DFT results

Compound & Symmetry & Method & Volume [Å³/atom] \\
\hline
NaSc2Te4 & P2/m & DFT-r2SCAN & 31.8 \\